Q: What does DFT-r2SCAN give for Ge4 Pb1 Si2 Zr1 in Pm?
A: The computed bandgap energy is 0.00 eV.